| crystal | case | functional | remark | trap energy ET − EV for the 0/-1 transition, with respect to the In0.5Ga0.5As valence band [eV] |
|---|---|---|---|---|
| an O vacancy with added H near the interface of Al2O3 on As-terminated In0.5Ga0.5As(001) | 1.0 Å into the amorphous Al2O3 from interface 1, the upper As-terminated (001) face of In0.5Ga0.5As against Al2O3 | HISS | one site in one model; a metastable level in HSE06; the same calculation in HSE06 missed its lab check | 0.19 |